[LDA] NSc2 (0 0 1) (I41/amd, #141), 4.7 Å film: work function = 2.30 eV
[HSE06] Bi7La3, slab cut parallel to the (010) plane, about 13 Å thick, with Sn for the outermost Bi: work function = 3.36 eV
[PBEsol] AgAu6Sn8 (11-20) (R-3, #148), 8.1 Å film: work function = 4.31 eV
[r2SCAN+D3(BJ)+SOC] Au4Nb (1 0 0) (I4/m, #87), 9.6 Å film: work function = 5.05 eV
[LDA] Ru2ZnAl3 (P4/mmm), (101) surface, 11.7 Å film: work function = 4.21 eV
[PBEsol] Co3FeGe (0 0 1) (Cmcm, #63), 5.9 Å film: work function = 4.90 eV
[PBEsol] B6MoZr2 (10-10) (P6/mmm, #191), 9.3 Å film: work function = 4.20 eV
[MS1] Hf2MoPd (1 1 0) (P4/mmm, #123), 7.0 Å film: work function = 4.17 eV
[r²SCAN] HfSi2Ta2Zr (1 0 0) (I4mm, #107), 3.8 Å film: work function = 3.91 eV
[LDA] ScPo (P63/mmc), (11-20) surface, 8.0 Å film: work function = 3.57 eV
[vdW-DF] La4Sn3Y (1 0 1) (I4/mcm, #140), 13.9 Å film: work function = 2.52 eV
[HSE06] BaPdCuGa2 (P4/nmm), (110) surface, 6.5 Å film: work function = 3.00 eV
[PBEsol] BiGaSb2Se6, Cd at the Ga position (Cd_Ga) in a sheet, 1 in 4 (remark: doubtful): work function = 5.49 eV
[r2SCAN+D3(BJ)] AlTi4 (1 0 0) (Imma, #74), 8.8 Å film: work function = 4.33 eV
[BEEF-vdW] TiV2Mn (Immm), (100) surface, 8.8 Å film: work function = 3.77 eV
[HSE06] LuAu3, (100) film, about 7 Å thick, with Ag for the outermost Au: work function = 4.01 eV
[LDA] Sr2Ag2In (P4/mbm), (101) surface, 9.4 Å film: work function = 2.09 eV
[r²SCAN] ZrTiPd (P4/nmm), (100) surface, 7.9 Å film: work function = 3.62 eV
[r2SCAN+rVV10] Co2PdSc3 (1 1 0) (P4/mmm, #123), 6.7 Å film: work function = 4.06 eV
[PBEsol] C3SiTa3Ti (0 1 0) (Cm, #8), 4.6 Å film: work function = 3.86 eV
[r2SCAN+SOC] CuGaPt4 (1 0 0) (C2/m, #12), 5.5 Å film: work function = 5.59 eV
[HSE06] Ru5ScZr4 (1 1 0) (P4/mmm, #123), 9.1 Å film: work function = 4.19 eV
[vdW-DF3-opt2] Cu3HfZr (0 0 1) (Cmcm, #63), 8.4 Å film: work function = 4.30 eV
[LDA] B2 AgCd (1 1 0), 9.4 Å film (remark: doubtful: the cells may differ in a second way, such as a distortion that only some of them made, so their differences needn't come from the stated change): work function = 4.71 eV